DFT results

Within r2SCAN+rVV10//rev-vdW-DF2, C6H6 on the (110) surface of molybdenum precovered with 11.4 oxygen atoms per nm² (in-plane cell area 1.75 nm²) (remark: the same calculation in rev-vdW-DF2 missed its lab check on clean surfaces; the layer has a lower arrangement that the search missed) is found to have an adsorption energy (negative if bound) of -1.30 eV. Within r2SCAN+rVV10//rev-vdW-DF2, Al(C2H5)F2 adsorbed on Al/Rh-terminated RhAl(110) (remark: the same calculation in rev-vdW-DF2 missed its lab check) is found to have an adsorption energy (negative if bound) of -2.20 eV and a formation energy (against Al(s), CH4(g), HF(g) and H2(g)) of -3.32 eV. Within r2SCAN+rVV10, B2H6 on OH-terminated 4H-SiC(0001), all top-layer Si dangling bonds capped by OH (non-dissociative adsorption, θ = 1.02 nm⁻²) (remark: not checked against measurements; an idealized termination) is found to have an adsorption energy (negative if bound) of -0.26 eV. Within r2SCAN+rVV10, 4-hydroxypent-3-en-2-one (acetylacetone enol) adsorbed on the bare Cu2O (111) facet (non-dissociative adsorption, θ = 0.81 nm⁻²) is found to have an adsorption energy (negative if bound) of -1.45 eV.